Computed values

- tantalum niobium molybdenum phosphide TaNbMoP3 (Amm2, no. 38): DFT (PBEsol) ΔEf -0.9 eV per atom
- nickel oxide (P42/mmc, no. 131): DFT (PBEsol) ΔEf -0.9 eV per atom [measured: NiO (Fm-3m): formation enthalpy -244 kJ/mol (298 K)]
- Y2Mg3Cd5 (Amm2): MS2 (remark: doubtful: it includes the strain energy of another functional's geometry) ΔEf -0.1 eV per atom
- Hg8SSe6W (P3m1, no. 156): PET-OMAD-S (machine-learned potential) (remark: doubtful: it includes the strain energy of another functional's geometry) ΔEf 0.2 eV per atom
- CaHfO6PbZr (F-43m, no. 216): r2SCAN meta-GGA (remark: doubtful: it includes the strain energy of another functional's geometry) ΔEf -3.1 eV per atom
- Mo-Ga-Bi compound Mo6GaBi (Pm-3, no. 200): PET-OMAD-S (machine-learned potential) ΔEf 0.1 eV per atom
- cubic perovskite PbSnO3 (Pm-3m): DFT-LDA ΔEf -1.7 eV per atom
- VTi2C2N (P-3m1): TPSS (remark: doubtful: it includes the strain energy of another functional's geometry) ΔEf -1.2 eV per atom